We ran HSE06 with spin–orbit coupling on ZnTe/Zn0.5Mg0.5Te on MgSe0.6875Te0.3125(001) and found that its electron barrier from ZnTe into Zn₀.₅Mg₀.₅Te is 0.120 eV, its hole barrier from ZnTe into Zn₀.₅Mg₀.₅Te is 0.326 eV, its calculated energy gap of ZnTe is 1.98 eV and its calculated energy gap of Zn₀.₅Mg₀.₅Te is 2.42 eV.
We ran r2SCAN+rVV10 with HSE06 band edges on pyrite-type PdSb₂(100)/B1 LiH(100) (remark: this method failed a lab check: a barrier's change between two metals on one substrate) and found that its electron Schottky barrier is 3.16 eV and its hole Schottky barrier is 0.804 eV.